Computed values

Hf2RuAl3 (P6_3/mmc) by Meep, on r2SCAN -> contrast of the mask's dense lines 96.2 %, mask's difference in best focus between two pitches 5.4 nm
Zr3Co8Cu (R3m) by Meep, on r2SCAN -> contrast of the mask's dense lines 92.5 %, mask's difference in best focus between two pitches 12.1 nm
GdPt2In7 (I4/mmm) by Meep, on r2SCAN -> contrast of the mask's dense lines 93.1 %, mask's difference in best focus between two pitches 13.0 nm
Hf2Ni2Si3 (C2/m) by Meep, on r2SCAN -> contrast of the mask's dense lines 94.0 %, mask's difference in best focus between two pitches 7.0 nm
Sc3MgCu4 (P4/mmm) by Meep, on r2SCAN -> contrast of the mask's dense lines 92.3 %, mask's difference in best focus between two pitches 11.8 nm
Sc3Ni4Si4 (Immm) by Meep, on r2SCAN -> contrast of the mask's dense lines 95.9 %, mask's difference in best focus between two pitches 5.8 nm
Ba2MgIr4Ge4 (Cmcm) by Meep, on r2SCAN+rVV10 -> contrast of the mask's dense lines 96.8 %, mask's difference in best focus between two pitches 6.0 nm
Zr5CuIn3 (P-62m) by Meep, on r2SCAN -> contrast of the mask's dense lines 94.7 %, mask's difference in best focus between two pitches 5.7 nm
HfRuGa (P-62m) by Meep, on r2SCAN -> contrast of the mask's dense lines 95.3 %, mask's difference in best focus between two pitches 6.6 nm
BaGdSb (I4/mmm) by Meep, on r2SCAN -> contrast of the mask's dense lines 93.7 %, mask's difference in best focus between two pitches 10.4 nm
SrPd2Al5 (Immm) by Meep, on r2SCAN -> contrast of the mask's dense lines 94.3 %, mask's difference in best focus between two pitches 14.3 nm
LaScCd (P4/nmm) by Meep, on r2SCAN -> contrast of the mask's dense lines 94.3 %, mask's difference in best focus between two pitches 9.3 nm
Y3InN (Pm-3m) by Meep, on r2SCAN -> contrast of the mask's dense lines 93.5 %, mask's difference in best focus between two pitches 12.0 nm
RhIrIn2 (Fm-3m) by Meep, on r2SCAN -> contrast of the mask's dense lines 98.4 %, mask's difference in best focus between two pitches 6.3 nm
FeSi (Pm-3m) by Meep, on r2SCAN -> contrast of the mask's dense lines 99.0 %, mask's difference in best focus between two pitches 10.6 nm
Ta8Fe (I4/mmm) by Meep, on r2SCAN -> contrast of the mask's dense lines 91.2 %, mask's difference in best focus between two pitches 9.5 nm